compound, system, theory, remark, cell length a [angstrom], c lattice parameter [angstrom]
layered hexagonal Al0.75Sc0.25N (layers constrained to be planar) doped with 6.25% Mg on the cation sublattice and charge-compensated by 2.08% vacancies on the N sublattice, "0 GPa, Al33Sc12Mg3N47 quasirandom supercell, single configuration", r2SCAN, not checked against measurements, 3.420, 4.261